Computed values

At the PBEsol level, VMnRuCo (F-43m) shows an elastic tensor component C12 of 191.7 GPa, an elastic tensor component C44 of 120.6 GPa, a largest atomic spin magnetic moment of 3.074 Bohr magnetons, an isotropic Poisson ratio (VRH) of 0.326, a longitudinal acoustic velocity (polycrystalline average) of 6.261 km s⁻¹ and a transverse elastic wave velocity in the polycrystal of 3.179 km s⁻¹. At the PBEsol level, NbMnRuIr (F-43m) shows an elastic tensor component C12 of 206.8 GPa, an elastic tensor component C44 of 132.2 GPa, a largest atomic spin magnetic moment of 3.690 Bohr magnetons, an isotropic Poisson ratio (VRH) of 0.329, a longitudinal acoustic velocity (polycrystalline average) of 5.456 km s⁻¹ and a transverse elastic wave velocity in the polycrystal of 2.757 km s⁻¹.